First-principles data

Within rev-vdW-DF2//r2SCAN+rVV10, the reaction 1/2 H2(g) → H(surface) on H-covered Cu(110) at a coverage of 5.6 H atoms/nm², starting from the clean surface (surface area of 0.72 nm² per cell) (remark: r2SCAN+rVV10 missed its lab check) is found to have a ΔE_r averaged over coverage from 0 to this value of -0.16 eV and an average ΔE of reaction over the coverage range from 2.8 per nm² to the present coverage of -0.17 eV.
SbEt3 adsorbed on hydroxylated α-Al2O3(0001), with 15.3 bridging OH per nm² (undissociated, 0.73 molecules/nm²) was studied in rev-vdW-DF2//r2SCAN+rVV10 (remark: not checked against measurements), where its electronic adsorption energy ΔE_ads, exothermic negative equals -0.62 eV.
Within r²SCAN, Sb on Ga's site in InGaZnO4 [P2/m] (with its cations ordered, net spin 0 μB at charge +2 and 1 μB at charge +1) (remark: one charge is never the lowest (negative U); from an extrapolated curve; such barriers missed their lab check, and real ones can be far lower) is found to have an E_b,n (classical, CC diagram, q = +2 before capture) of 0.14 eV, a Marcus barrier for electron capture in charge state +2 of 0.18 eV, a height of the crossing point above the initial-state minimum in the configuration coordinate diagram, hole capture at q = +1 of 0.05 eV and an activation barrier for capture of a hole at charge +1, Marcus model of 0.14 eV.
Ba-substituted perovskite SrTiO3 (4 Ba on Sr sites per 8 formula units) (one quasi-random cell, (001) film at -1% biaxial strain, space group P42mc, pseudocubic axes a ≤ b, single domain at 0 K and fixed strain) was studied in r2SCAN+rVV10 with PBEsol's Born charges and ε∞ (remark: this method missed its lab check; for one orientation of the dopants; the cell is polar, so this may be a frozen ferroelectric's response; r2SCAN+rVV10 missed a lab check of how strain shifts anatase's soft mode; omits the quantum motion that keeps real SrTiO3 non-polar), where its field-induced polarization perpendicular to the film at 1 MV/cm, for the softer field polarity equals 3.61 μC/cm² and its capacitive energy density at 1 MV/cm (E ⊥ film plane, softer bias direction) equals 1.78 J/cm³.
Within GGA-PBEsol, Ca-substituted perovskite SrTiO3 (4 Ca on Sr sites per 8 formula units) (one quasi-random cell, (001) film clamped to the lattice of LaNiO3, space group Pm) (remark: not checked against measurements; for one orientation of the dopants) is found to have a lowest optical phonon frequency ω(Γ) for the 40-atom cell with no LO-TO correction of 32 1/cm and a highest long-wavelength optical phonon frequency (40-atom cell, no longitudinal-transverse splitting) of 836 1/cm.
The reaction Si-CH3 + HCl → Si-Cl + CH4 of one molecule with one Si-CH3 bond in OSG network (SiCOH) of composition Si22C22O33H66 with as many CH3 groups as silicon atoms (one site picked for a low-lying TS, d(Si–C) = 1.85 Å, attacked Si bound to 2 O + 2 C, leaving C to 3 H + 1 Si, ∠Si–C–X = 111°, 111°, 113°) was studied in r2SCAN+rVV10 (remark: this method missed its lab check on reaction energies; the glass is a bond-switching model), where its reaction energy (relative to the gas-phase molecule and pristine glass, by-product in the gas phase, negative if exothermic) equals -1.16 eV.
Within scalar-relativistic r2SCAN, an isolated neutral H–In atom pair (interaction energy as a fraction of the bare internuclear repulsion, lowest state identified) (remark: not checked against measurements) is found to have a φ(r = 0.25 Å) of 0.229, a φ(r = 0.3 Å) of 0.187, a φ(r = 0.35 Å) of 0.152, a φ(r = 0.4 Å) of 0.122, a φ(r = 0.45 Å) of 0.0989 and a φ(r = 0.5 Å) of 0.0805.
a (0001) slab in vacuum with 10 cation layers cleaved from bulk wurtzite AlN (space group P6_3mc) (2×2 supercell, 3 OH⁻ adsorbed on the positive surface and as many H⁺ on the negative surface per 33 Å² cell) was studied in r2SCAN+rVV10 (remark: not checked against measurements), where its average bond length d_avg of N coordinated to 4 metal atoms at the surface with positive polarization charge equals 1.91 Å, its average Bader charge of N_4c on the P+ surface equals -2.37 e, its mean distance from NH to its 3 neighboring cations at the surface with positive polarization charge equals 2.01 Å, its mean Bader charge on NH bonded to 3 cations at the positive polar face equals -1.57 e, its mean distance from NH2 to its 2 neighboring cations at the surface with positive polarization charge equals 2.02 Å and its mean Bader charge on NH2 bonded to 2 cations at the positive polar face equals -0.82 e.
The reaction SiHCl3(g) → SiHCl2* + Cl* (dissociative adsorption) at the two atoms of one dimer (bare Ge and bare Ge) on Cl-terminated Ge(001)-(2×1) except at the reaction site (A = 2.56 nm² per surface cell) was studied in r2SCAN+rVV10, where its d(Si–Ge) at the TS (bond formed) equals 2.76 Å, its d(Cl–Ge) at the TS (bond formed) equals 2.34 Å, its R(Si-Cl) in the transition-state geometry, bond broken equals 2.35 Å and its lower bound on ν_imag at the transition state equals 76 1/cm.
Within r²SCAN, the point defect K_{i} in sinoite (disilicon dinitride oxide) (remark: this charge state isn't settled) is found to have a distance between K and its nearest neighbor O in the -1 charge state of 2.44 Å and a distance between K and its nearest neighbor O in the -2 charge state of 2.46 Å.
Within ωB97M(2)//PBE0-D3(BJ), the gas-phase reaction BCpCl2 → BCpCl + Cl (remark: not checked against measurements) is found to have a BDE_298 of 493.0 kJ/mol.
an isolated neutral Na–Lu atom pair (most stable electronic state found within the spin-unrestricted approach) was studied in scalar-relativistic r2SCAN, where its number of spin-up minus spin-down electrons with the atoms 0.6 Å apart equals 0.00, its number of spin-up minus spin-down electrons with the atoms 0.7 Å apart equals 2, its number of spin-up minus spin-down electrons with the atoms 1.4 Å apart equals 2, its number of spin-up minus spin-down electrons with the atoms 1.5 Å apart equals 2, its number of spin-up minus spin-down electrons with the atoms 1.6 Å apart equals 2 and its number of spin-up minus spin-down electrons with the atoms 1.8 Å apart equals 2.
Within harmonic transition-state theory on optB88-vdW//rev-vdW-DF2, PFO* → PF* + O* on Ru(0001) (remark: the same calculation in rev-vdW-DF2 missed its lab check on barriers) is found to have a log10 k_fwd (s⁻¹) at 200 °C of 2.6, a log10 k_fwd (s⁻¹) at 300 °C of 4.4, a log10 k_fwd (s⁻¹) at 400 °C of 5.7 and a 300 °C reverse rate constant per site at unit coverages, log10(k/s⁻¹) of -1.1.
The point defect W_{Al} in Ni2Al3 [P-3m1] (aluminum site, Wyckoff 1a) was studied in GGA-PBEsol (remark: not checked against measurements), where its defect formation energy relative to the lowest-energy W site at the Ni-rich limit where a native defect becomes spontaneous equals 1.17 eV, its defect formation energy relative to the lowest-energy W site at the Al-rich limit where a native defect becomes spontaneous equals 1.78 eV and its formation energy above that of the most favorable W site, for chemical potentials at the middle of their allowed range equals 1.47 eV.
gaseous Ga(CF3)3⁻ (doublet, anion of: tris(trifluoromethyl)gallium) was studied in ωB97X-D3(BJ), where its zero-point vibrational energy equals 1.075 eV.
(CH3)3CN* → CH3C(CH2)(CH3)N* + H* on Mo(111) was studied in r2SCAN+rVV10//rev-vdW-DF2 (remark: not checked against measurements), where its reaction energy with each species adsorbed separately equals -0.28 eV.
SiC (carborundum) [F-43m] (under uniaxial tension along [111], all other stress components relaxed) was studied in r²SCAN, where its σ_true at 1% tensile strain equals 5.57 GPa, its σ_true at 2.5% tensile strain equals 13.5 GPa, its σ_true at 5% tensile strain equals 25.2 GPa, its σ_true at 7.5% tensile strain equals 34.9 GPa, its σ_true at 10% tensile strain equals 42.2 GPa and its σ_true at 12.5% tensile strain equals 46.9 GPa.
the gas-phase electron-impact dissociative ionization LaH + e⁻ → H⁺ + La + 2e⁻ was studied in r2SCAN-D4//ωB97X-D3(BJ) (remark: not checked against measurements; includes a large, rough spin-orbit shift; an atom's spin-orbit lowering may be too small), where its thermodynamic threshold (T = 0 K) equals 16.24 eV.
A Cl atom (bonded to P; one of 3 alike) of intact adsorbed PCl3 on Si(100)-p(2×2) (clean, buckled dimers) (θ = 0.85 nm⁻²) was studied in r2SCAN on r2SCAN+rVV10 geometries (remark: at best metastable, as a reacted form is lower), where its Bader atomic charge q(Cl) in the electronic ground state equals -0.54 e.
Within PBE0-D3(BJ)/SMD//B3LYP-D4, the aqueous PO(OH)2-OPO(OH)2 + HF2⁻ reaction (P–O cleavage, cluster model of phosphosilicate glass) (3 added explicit waters, c(etchant) = 1 mol/L, along the associative path) (remark: this method missed its lab check) is found to have a reactant-complex free energy at 25 °C, referenced to the free reactants of -62.3 kJ/mol, a first transition-state free energy with respect to infinitely separated reactants (phosphorus–fluorine bond formation and hydrogen transfer, 25 °C) of 32.1 kJ/mol, a ΔG(INT1, adduct) at 25 °C relative to separated reactants of 12.8 kJ/mol, a G(INT2, adduct) − G(separated reactants) at 25 °C of -11.9 kJ/mol, a free energy of TS3 with respect to the isolated reactants at 25 °C for P–O bond cleavage with 3 hydrogen transfers of -0.4 kJ/mol and a G_rel of the product complex (25 °C, reference: infinitely separated reactants) of -85.3 kJ/mol.
Within scalar-relativistic r2SCAN, an isolated neutral H–Bi atom pair (lowest-energy electronic solution found) is found to have an E(HOMO) at a distance of 0.7 Å of -5.85 eV, an E(HOMO) at a distance of 0.8 Å of -6.08 eV, an E(HOMO) at a distance of 0.9 Å of -5.91 eV, an E(HOMO) at a distance of 1 Å of -5.78 eV, an E(HOMO) at a distance of 1.1 Å of -5.67 eV and an E(HOMO) at a distance of 1.2 Å of -5.60 eV.
Within PBEsol on rescaled r2SCAN geometries, a freestanding 1.09 nm thick membrane with (110) surface orientation, made of Ir (iridium) [Fm-3m] (8 atomic layers thick, top surface covered by an ordered fluorine overlayer at 9.5 atoms nm⁻²) (remark: not checked against measurements) is found to have a [E(slab + n F) − E(slab) − (n/2) E(F2)]/n without ZPE of -2.87 eV.
Within LAK on r2SCAN geometries, a Zn atom (bonded to 4 O and 1 H; to 4 O without the defect; 1.71 Å from the defect) at an O vacancy holding one H (charge -1; as H on metal; the missing O was bonded to 4 Zn; nearest metals Zn at 1.1 Å, Zn at 1.6 Å, Zn at 2.2 Å, Zn at 3.2 Å and Zn at 3.3 Å) in amorphous indium gallium zinc oxide with an atomic ratio of In:Ga:Zn = 1:1:4 (remark: such values missed their lab check; a learned potential made the glass; metals trap two of the electrons, and in HSE06 such forms are almost never as stable as charge +1; includes a lasting rearrangement of the glass) is found to have a ⁶⁷Zn quadrupolar coupling constant C_Q of 17.3 MHz.
Within r2SCAN on r2SCAN+rVV10 geometries, one NO molecule in glassy SiO2 (remark: not checked against measurements; a learned potential made the glass; the search can miss sites where the gas takes an electron or reacts) is found to have an overall permeation barrier along the optimal minimum-energy path (MEP) through the glass, referenced to the isolated gas species (5-cell median) of 0.78 eV and a migration barrier from the lowest-energy site to the highest saddle point on the most favorable path through the glass, median across 5 simulation cells of 0.90 eV.